Simulation summary

compound & space group & case & theory & remark & isotropic part of the ²⁹Si hyperfine tensor [MHz] & b(²⁹Si) (A∥ = a + 2b) [MHz] \\
\hline
diamond cubic elemental silicon & Fd-3m & carbon-nitrogen pair (C$_{\mathrm{i}}$–N$_{\mathrm{i}}$), charge 0, spin 1/2, about Cs symmetry, nucleus: Si with 4 Si at 2.33 to 2.36 Å, 3.15 Å from the atom with the most spin, mean of 2 alike & PBEsol on HSE06 geometries & the isotropic part lacks core polarization & -25.1 & -4.27 \\
sinoite (disilicon dinitride oxide) & - & oxygen divacancy (Va$_{\mathrm{O}}$–Va$_{\mathrm{O}}$), charge -1, spin 1/2, about Cs symmetry, nucleus: Si with 3 N at 1.76 to 1.80 Å and 1 Si at 2.44 Å, 2.85 Å from the atom with the most spin, mean of 2 alike & DFT-HSE06 & the isotropic part lacks core polarization & -10.3 & -7.95 \\
α-quartz SiO2 & P3221 & Al on Si's site next to interstitial Cu, charge -1, spin 1/2, about C2 symmetry, nucleus: Si with 4 O at 1.65 to 1.72 Å and 1 Cu at 2.30 Å, 2.3 Å from the atom with the most spin & r2SCAN on HSE06 geometries & this charge is never the stable one; the isotropic part lacks core polarization & -291 & -20.4 \\
4H-SiC & P63mc & O on C's site next to a vacancy of Si, 4H polytype, charge 0, spin 1, on the hexagonal site of C and the quasi-cubic site of Si, about Cs symmetry, nucleus: Si with 4 C at 1.82 to 1.90 Å, 1.82 Å from the atom with the most spin, mean of 2 alike, the higher in isotropic coupling's size of 2 such & DD-PBE0 on HSE06 geometries & the isotropic part lacks core polarization & 13.0 & 0.10 \\
beta-trisilicon tetranitride & - & manganese dopant on a silicon site (Mn$_{\mathrm{Si}}$), charge -1, spin 2, about Cs symmetry, nucleus: Si with 4 N at 1.69 to 1.75 Å, 3.1 Å from the atom with the most spin, mean of 2 alike & DD-PBE0 on HSE06 geometries & the isotropic part lacks core polarization & -5.16 & -0.65 \\
zincblende Si$_{0.5}$Ge$_{0.5}$ & - & iron interstitial (Fe$_{\mathrm{i}}$), an ordered alloy, charge +1, spin 3/2, about C3v symmetry, nucleus: Si with 4 Ge at 2.40 Å, 4.58 Å from the atom with the most spin, mean of 6 alike & r2SCAN on HSE06 geometries & the isotropic part lacks core polarization & -1.95 & -0.33 \\